Calculated properties

According to PET-OMat-S (machine-learned potential), Zn8SeTe7 (space group P-4m2) (remark: without LO-TO splitting) has a highest phonon wavenumber at q = 0 (without LO–TO splitting) of 184 cm-1.

At the DFT-r2SCAN level, InAl₂PAs₂ (space group P3m1) (+2% uniaxial deformation along [0001], cell otherwise fixed) shows an elastic strain energy of 4.271 meV/atom and a tension-positive uniaxial stress of 2.864 GPa.